{"formula": "monoclinic KPt2AlO6", "sg": "C2/m", "xc": "r2SCAN+rVV10", "shear modulus [GPa]": 38, "Young's modulus [GPa]": 96}
{"formula": "monoclinic Ba2CePaO6", "sg": "C2/m", "xc": "DFT-r2SCAN", "shear modulus [GPa]": 47, "Young's modulus [GPa]": 125}
{"formula": "orthorhombic LuNiSi3", "sg": "Cmmm", "xc": "DFT-r2SCAN", "shear modulus [GPa]": 93, "Young's modulus [GPa]": 226}
{"formula": "trigonal Li2Si3C3", "sg": "P3m1", "xc": "DFT-r2SCAN", "shear modulus [GPa]": 53, "Young's modulus [GPa]": 125}
{"formula": "Mg4Pd", "sg": "P4/nbm", "xc": "DFT-PBE", "shear modulus [GPa]": 12, "Young's modulus [GPa]": 32}
{"formula": "hexagonal TiBeSi", "sg": "P63/mmc", "xc": "DFT-PBE", "shear modulus [GPa]": 104.1, "Young's modulus [GPa]": 249}
{"formula": "monoclinic LuS2", "sg": "P21/c", "xc": "DFT-PBE", "shear modulus [GPa]": 46, "Young's modulus [GPa]": 117}
{"formula": "orthorhombic GdAuSn", "sg": "Pnma", "xc": "DFT-r2SCAN", "shear modulus [GPa]": 41, "Young's modulus [GPa]": 107}